Simulation summary

BaPbZr2O6 (P4/mmm); DFT-PBEsol; energy of formation: -2.97 eV per atom
tetragonal TiRuO4 (P-421m); MACE-MPA-0 (machine-learned potential); energy of formation: -2.10 eV per atom
monoclinic ordered Sn0.25Ge0.75O2 (P2/m); PW91 (remark: doubtful: it includes the strain energy of another functional's geometry); energy of formation: -1.58 eV per atom
trigonal Ga3PAsSb (P3m1); DFT-PBE (remark: doubtful: it includes the strain energy of another functional's geometry); energy of formation: -0.24 eV per atom
rhombohedral LiPd4AgAl2 (R-3m); MACE-MPA-0 (machine-learned potential); energy of formation: -0.66 eV per atom
orthorhombic Ti5NiBSi2 (Amm2); MS2 (remark: doubtful: it includes the strain energy of another functional's geometry); energy of formation: -0.57 eV per atom
rhombohedral Sb2SSeTe (R3m); PBE+D3(BJ); energy of formation: -0.20 eV per atom
orthorhombic Y3AsP2 (Immm); DFT-PBEsol; energy of formation: -1.64 eV per atom